Simulation summary

B$_2$NAs, 2D sheet by r²SCAN → VBM depth below vacuum 5.40 eV
Sn4Se3Te, sheet, +2.25% biaxial strain in its plane by GGA-PBEsol → VBM depth below vacuum 4.40 eV